## IrSiTi [Pnma], pressure: 5 GPa
DFT-PBEsol results
volume per atom: 14.0 Å3/atom

## Co4Ir3Rh [P4mm], pressure: 1.5 GPa
DFT-PBEsol results
volume per atom: 12.1 Å3/atom